First-principles data

PbSn4S5 in I4
functional: MS1
orientationally averaged effective hole mass (harmonic average): 0.362 m_0

HgZn2CdS4 in Pm
functional: GGA-PBEsol
orientationally averaged effective hole mass (harmonic average): 0.255 m_0
Voigt–Reuss–Hill shear modulus: 23.10 GPa
isotropic Young's modulus in the Voigt–Reuss–Hill (VRH) scheme: 62.19 GPa
highest zone-center phonon frequency of the computed cell: 325.1 cm-1
mixing enthalpy with respect to Amm2 HgZn₃S₄ and Amm2 HgCd₃S₄: 17.01 meV per atom
Poisson's ratio (Voigt–Reuss–Hill average): 0.346

CsH₂PO₄ in Fdd2, #43
functional: TPSS
remark: doubtful
orientationally averaged effective hole mass (harmonic average): 5.223 m_0

Cd₂Rb₂OSeS in P1̄, #2
functional: r²SCAN
orientationally averaged effective hole mass (harmonic average): 0.770 m_0
mixing enthalpy with respect to C2/m Rb₂Cd₂OSe₂ and C2/m Rb₂Cd₂OS₂: 2.093 meV per atom

β-Co₂As₂O₇
functional: r²SCAN
remark: doubtful
orientationally averaged effective hole mass (harmonic average): 4.713 m_0

CdKRbO₂ in I4mm, #107
functional: WC
orientationally averaged effective hole mass (harmonic average): 2.172 m_0

LaAlS3 in R-3c
functional: DFT-LDA
orientationally averaged effective hole mass (harmonic average): 0.449 m_0

ordered Sc₀.₄In₀.₂Al₀.₄N in Imm2, #44
functional: optPBE-vdW
orientationally averaged effective hole mass (harmonic average): 0.522 m_0

Zn3V2O8 in R-3m
functional: DFT-LDA
orientationally averaged effective hole mass (harmonic average): 1.305 m_0

HgNO3I in Pnma, sheet, 2 layers
functional: r2SCAN+D3(BJ)
remark: doubtful
orientationally averaged effective hole mass (harmonic average): 2.659 m_0

Sr3SeTe2 in P-3m1
functional: HSE
orientationally averaged effective hole mass (harmonic average): 0.399 m_0

CdZnSnCaO₄ in Pm, #6
functional: GGA-PBEsol
orientationally averaged effective hole mass (harmonic average): 1.096 m_0
highest zone-center phonon frequency of the computed cell: 532.7 cm-1